{"formula": "a regular Si-O bond near the interface of nitrided SiO2 on Si0.75Ge0.25(110) strained to Si", "case": "0.0 Å into the amorphous SiO2 from interface 1, total charge 0, reaction: among the atoms of Si-O + H2, a step that breaks H-H and forms Si-H and O-H", "xc": "r2SCAN", "remark": "one path at one site in one model; not checked against measurements", "energy of the final state relative to the initial state [eV]": 1.25}